Q: What does r2SCAN-D4//ωB97X-D3(BJ) give for the In⁻ + H channel of DEA to gaseous InH (remark: not checked against measurements; an atom's spin-orbit lowering may be too small)?
A: The thermochemical threshold energy at 0 K is 1.97 eV.

Q: What does ωB97X-D3(BJ) give for the gas-phase protolysis Rh(acac)(cod) + HCOOH → Rh(HCOO)(cod) + Hacac (Hacac: acetylacetone (enol), acac: acetylacetonate, cod: 1,5-cyclooctadiene)?
A: The Rh-O distance (new bond in the first product) is 2.14 Å, the Rh-O Mayer bond order (new bond in the first product) is 0.78, the Hirshfeld charge on the Rh in the first product is 0.37 e, the H-O distance (new bond in the second product) is 1.01 Å and the H-O Mayer bond order (new bond in the second product) is 0.86.